2H-SiC (space group P63mc), started as wurtzite; LAK (remark: doubtful: it includes the strain energy of another functional's geometry); formation energy: -0.30 eV per atom; vs experiment: SiC (cubic, F-43m): formation enthalpy = -66.9 kJ/mol (298 K)
Sc3Al2InN6 (space group P1), P1 order; PET-OMAD-S (machine-learned potential); formation energy: -1.37 eV per atom
WVSi4 (space group I4_1/amd); PBEsol; formation energy: -0.50 eV per atom
K2PbBrF6 (space group Fm-3m); LDA; formation energy: -2.11 eV per atom
GeSi2N4 (space group Pm); PBEsol; formation energy: -0.85 eV per atom
Fe14CoNi (space group Cmmm); PBE; formation energy: -0.01 eV per atom
Lu2Fe2CoSi5 (space group Ibam); PBE; formation energy: -0.70 eV per atom
TiCrC (space group R3m); PBEsol; formation energy: -0.41 eV per atom
TiPt7Si5Ge3 (space group Pm); PBEsol; formation energy: -0.63 eV per atom
TiTaMo2 (space group Pmmm); LDA; formation energy: -0.09 eV per atom
LuCuF2Cl2 (space group P4mm); PBE+D3(BJ); formation energy: -2.25 eV per atom
Pb2ZnN2 (space group I4/mmm); PBEsol; formation energy: 0.50 eV per atom
Pt2GeSi (space group Pmma); BLYP (remark: doubtful: it includes the strain energy of another functional's geometry); formation energy: -0.26 eV per atom
TaNbN2 (space group C2); TPSS (remark: doubtful: it includes the strain energy of another functional's geometry); formation energy: -1.16 eV per atom
TiVSi4 (space group Amm2); MS2 (remark: doubtful: it includes the strain energy of another functional's geometry); formation energy: -0.29 eV per atom
InB7P5As3 (space group Cm); PBEsol (remark: doubtful: it includes the strain energy of another functional's geometry); formation energy: -0.09 eV per atom
Pb4Ge3Sn (space group P3m1); BLYP; formation energy: 0.16 eV per atom
NaSH (space group Pbcm); TPSS (remark: doubtful: it includes the strain energy of another functional's geometry); formation energy: -0.69 eV per atom; vs experiment: NaSH (R-3m): formation enthalpy = -56.76 kcal/mol
GePb3C4 (space group Pmm2); rev-vdW-DF2; formation energy: 0.96 eV per atom
V2Mo2Ge3Si5 (space group Amm2); optB88-vdW; formation energy: -0.11 eV per atom
GaScAlN3 (space group Imm2); PET-OMat-S+D3(BJ) (machine-learned potential); formation energy: -1.18 eV per atom
PbSiCSn (space group P3m1); r²SCAN (remark: doubtful: it includes the strain energy of another functional's geometry); formation energy: 0.48 eV per atom
SnGeO4 (space group I4_1/a); WC (remark: doubtful: it includes the strain energy of another functional's geometry); formation energy: -1.67 eV per atom
TaN (space group P6_3mc); PBEsol; formation energy: -0.87 eV per atom; vs experiment: TaN (hexagonal): formation enthalpy = -251 kJ/mol (298 K)